We ran r2SCAN+D3(BJ) on the (110) surface of MgYAuCu (F-43m) (9.5 Å film) and found that its work function Φ is 3.27 eV. When the V2TaNbO8 (001) surface (Immm, No. 71) (film thickness 10.0 Å) is calculated with PBEsol, the work function Φ is 4.76 eV. We ran r2SCAN+rVV10 on the SrNiSi2 (11-20) surface (R3m, No. 160) (film thickness 5.8 Å) and found that its work function Φ is 3.38 eV. We ran LDA on the RhPt4 (110) surface (I4/m, No. 87) (film thickness 8.7 Å) and found that its work function Φ is 5.58 eV. When the Ag3CuIn (100) surface (Pnma, No. 62) (film thickness 10.5 Å) is calculated with r2SCAN, the work function Φ is 4.24 eV. When the (110) surface of RuSn (Pm-3m) (13.6 Å film) is calculated with optB88-vdW (remark: doubtful), the work function Φ is 4.84 eV. When a (100)-oriented film of HfNbAg (t ≈ 8 Å, outermost Ag atoms replaced with Cu) is calculated with HSE06, the work function Φ is 3.63 eV. When the GdRu2B2 (010) surface (Fddd, No. 70) (film thickness 6.7 Å) is calculated with r2SCAN, the work function Φ is 4.15 eV. When the RhPtCu2 (11-20) surface (R3m, No. 160) (film thickness 5.3 Å) is calculated with r2SCAN+SOC, the work function Φ is 4.80 eV. When the (010) surface of InGa3AsSb3 (Cm) (5.5 Å film) is calculated with PBEsol (remark: doubtful), the work function Φ is 4.40 eV. We ran HSE06 on the Ba3LaS4 (010) surface (P2/c, No. 13) (film thickness 8.7 Å) and found that its work function Φ is 1.49 eV. When the (100) surface of Cu5Ge (C2/m) (11.4 Å film) is calculated with HSE12s, the work function Φ is 3.94 eV. We ran r2SCAN on the Pt2AuZn6 (010) surface (C2/m, No. 12) (film thickness 3.8 Å) and found that its work function Φ is 4.14 eV. We ran PBEsol on the Ti2NiAl3 (10-10) surface (P6_3/mmc, No. 194) (film thickness 8.8 Å) and found that its work function Φ is 4.06 eV. We ran r2SCAN on the CaZnIn (10-10) surface (P-62m, No. 189) (film thickness 6.3 Å) and found that its work function Φ is 2.86 eV. When the CoPt2 (110) surface (I4_1/amd, No. 141) (film thickness 6.7 Å) is calculated with PBEsol, the work function Φ is 4.95 eV.